formula; symmetry; system; functional; remark; result
K4H3Cl; Pm-3m; -; PET-OMAD-S (machine-learned potential); -; "Hill-averaged shear modulus G_H 10.41 GPa; Young's modulus E in the Hill approximation 26.36 GPa; largest normal-mode wavenumber at the simulation cell's Brillouin-zone center 571.7 1/cm; ΔE_mix vs. Fm-3m KCl and Fm-3m KH 27.38 meV atom⁻¹; ν (Hill average) 0.265; longitudinal sound speed in the polycrystalline material 4.566 km s⁻¹"
rock-salt CaS; -; +2.4% (001) biaxial strain; MACE-MPA-0 (machine-learned potential); -; "strain energy per atom 10.55 meV atom⁻¹; ⟨σ_∥⟩ (tension positive) 2.838 GPa"
CsCl-type MgPd; Pm-3m; +2% biaxial strain in the (001) plane, other dimensions held; PBEsol; -; "D(E) averaged from about 0.2 eV below to about 0.2 eV above E_F 0.421 states/eV per atom; ħω_p (directional average) 7.497 eV; ħω_p,ab 7.751 eV; Drude plasma frequency for light polarized along c 6.961 eV; orientationally averaged ρλ figure of merit 8.248 10⁻¹⁶ Ω m²; product of resistivity and electron mean free path in the ab plane 8.037 10⁻¹⁶ Ω m²"
hcp Re; P63/mmc; -2.4% biaxial strain in the (0001) plane; PET-MAD-S 1.6 (machine-learned potential); -; "strain energy per atom 29.68 meV atom⁻¹; ⟨σ_∥⟩ (tension positive) -14.99 GPa"
TiSiC2; P3m1; +2.25% uniaxial strain along [11-20]; PBEsol; -; CBM effective mass 0.26 m_0
YGaN2; P3m1, #156; -1.5% (11-20) biaxial strain; PBEsol; -; "longitudinal sound speed in the polycrystalline material 5.855 km s⁻¹; shear sound speed (polycrystalline) 2.605 km s⁻¹; Debye temperature from elastic constants 359.6 K"
SnP3; R-3m; -; r2SCAN; -; D(E) averaged from about 0.2 eV below to about 0.2 eV above E_F 0.215 states/eV per atom
B1 BaS; -; +0.75% (111) biaxial strain; revPBE; -; "m_h* (harmonic average over directions) 0.609 m_0; strain energy per atom 0.810 meV atom⁻¹; ⟨σ_∥⟩ (tension positive) 0.502 GPa"
Sc3AlN4; I4/mmm; +0.5% biaxial strain in the (001) plane; PBEsol; doubtful: the gap is so narrow that the bands may be inverted; m_h* (harmonic average over directions) 0.330 m_0
Au2CuIn; P3m1, #156; -; PBEsol; -; "product of resistivity and electron mean free path in the ab plane 12.29 10⁻¹⁶ Ω m²; ρ_0λ along c 12.67 10⁻¹⁶ Ω m²; ν (Hill average) 0.421; longitudinal sound speed in the polycrystalline material 3.271 km s⁻¹; shear sound speed (polycrystalline) 1.209 km s⁻¹; Debye temperature from elastic constants 158.9 K"
AlB2N3; I-4m2, #119; -; PET-MAD-S 1.6 (machine-learned potential); -; bulk elastic modulus 297 GPa
PbHgO2; R-3m; -; vdW-DF-C09; -; calculated VBM–CBM gap 1.0 eV